Computed values

Compound	Space group	Functional	Volume scaling exponent of the magnetic moment	Bulk modulus (K) [GPa]
tetragonal AsCaSc	#139	r2SCAN meta-GGA	0.27	59.6